Simulation summary

With DFT-PBEsol, we obtain for Cd1 H12 O9 Te1 in R3 (constrained to the MgH<sub>12</sub>TeO<sub>9</sub> lattice) a theoretical lowest direct band-gap energy E<sub>dir</sub> of 4.268 eV.

With GW (G₀W₀@HSE06), we obtain for F6 Ga1 Tl1 in R-3 ((0001) plane strained biaxially by +3%) a theoretical lowest direct band-gap energy E<sub>dir</sub> of 6.806 eV.

Calculations on Na3Mn2BiO6 in C2 (+1.5% biaxial strain in the (001) plane) with DD-r2SCANH yield a theoretical lowest direct band-gap energy E<sub>dir</sub> of 2.685 eV and a maximum atom-resolved spin moment of 3.777 μ_B.

With hybrid DFT (HSE06), we obtain for Ba2 F6 Zn1 in I4/mmm ((110) plane strained biaxially by -2%) a theoretical lowest direct band-gap energy E<sub>dir</sub> of 8.008 eV, an E<sub>strain</sub> of 3.722 meV/atom and an average of the two in-plane principal stresses (tension taken as positive) of -1.731 GPa.

Calculations on N5 Ta3 in Cmcm (+3% [100] uniaxial strain) with DFT-PBEsol yield a theoretical lowest direct band-gap energy E<sub>dir</sub> of 1.275 eV.

With DFT-PBEsol, we obtain for Bi2 S3 in Pccn ((001) plane strained biaxially by +1.6%) a theoretical lowest direct band-gap energy E<sub>dir</sub> of 1.379 eV. In the lab, Bi2 S3 (Pnma) shows a smallest direct gap of 1.7 eV (electrodeposited film).

Calculations on P4 Ru1 in C222<sub>1</sub> with TASK yield a theoretical lowest direct band-gap energy E<sub>dir</sub> of 1.628 eV. In the lab, P4 Ru1 (r, CdP4 type, P21/c) shows a band gap of 0.38 eV (powder, 300 to 500 K, thermal gap, twice the resistivity activation energy, resistivity vs temperature).

With DFT (r2SCAN), we obtain for La2 O5 Si1 in C2/c (+3% equibiaxial strain in (001), other strain components zero) a theoretical lowest direct band-gap energy E<sub>dir</sub> of 4.414 eV.

With TPSSh, we obtain for C6Br6 in P21/c a theoretical lowest direct band-gap energy E<sub>dir</sub> of 3.166 eV.

With DFT (LDA), we obtain for C<sub>8</sub>H<sub>6</sub>F<sub>4</sub> in P-1 a theoretical lowest direct band-gap energy E<sub>dir</sub> of 3.819 eV.

Calculations on Cd3 Mg1 Te4 in I-42m ((110) plane strained biaxially by -1.5%) with DFT-PBEsol yield a theoretical lowest direct band-gap energy E<sub>dir</sub> of 1.045 eV.

Calculations on At6 C6 in P2<sub>1</sub>/c with DFT (LDA) yield a theoretical lowest direct band-gap energy E<sub>dir</sub> of 0.774 eV.